Calculated properties

r2SCAN predicts that Ca7Pb6La2Ge6Si3O34 (space group P-6, no. 174) (temperature: 300) has a largest principal value of the lattice thermal conductivity tensor at 300 K calculated with the r²SCAN functional of 1.25 W m⁻¹ K⁻¹, a direction-averaged phonon thermal conductivity of the isotopically pure crystal at 300 K from the Boltzmann transport equation with r2SCAN of 1.07 W m⁻¹ K⁻¹, a four-phonon contribution to the total scattering rate of heat-carrying phonons at 300 K (BTE, r2SCAN) of 15.3 %, a phonon MFP at 50% of cumulative κL at 300 K from the Boltzmann transport equation with r2SCAN of 37.8 nm, a lattice thermal conductivity κa at 300 K from r2SCAN BTE calculations of 0.97 W m⁻¹ K⁻¹ and a component of the lattice thermal conductivity tensor along b at 300 K (DFT-r2SCAN, BTE) of 0.97 W m⁻¹ K⁻¹.
r2SCAN predicts that TlAgAl2Si2O8 (space group R3, no. 146) (temperature: 300) has a largest principal value of the lattice thermal conductivity tensor at 300 K calculated with the r²SCAN functional of 1.10 W m⁻¹ K⁻¹, a direction-averaged phonon thermal conductivity of the isotopically pure crystal at 300 K from the Boltzmann transport equation with r2SCAN of 1.10 W m⁻¹ K⁻¹, a four-phonon contribution to the total scattering rate of heat-carrying phonons at 300 K (BTE, r2SCAN) of 22.8 %, a phonon MFP at 50% of cumulative κL at 300 K from the Boltzmann transport equation with r2SCAN of 5.4 nm, a lattice thermal conductivity κa at 300 K from r2SCAN BTE calculations of 1.10 W m⁻¹ K⁻¹ and a component of the lattice thermal conductivity tensor along b at 300 K (DFT-r2SCAN, BTE) of 1.10 W m⁻¹ K⁻¹.